Within r²SCAN, an In-for-Sn substitution in ZnAl2SnN4 (space group #6) (1 in 4) is found to have a length of lattice vector a of 5.310 Å, a length of lattice vector b of 3.214 Å, a cell parameter along the c axis of 5.591 Å, a mean dopant–neighbour distance over the 4 closest atoms of 2.114 Å and an atomic volume change ΔΩ/Ω0 of 0.098 %.
A (110) film of La5ScZn4 (about 8 Å thick) was studied in GGA-PBEsol, where its length of lattice vector a equals 5.224 Å, its length of lattice vector b equals 19.06 Å, its average distance from each atom to its closest neighbor equals 3.111 Å and its out-of-plane distance between the outermost atoms equals 5.181 Å.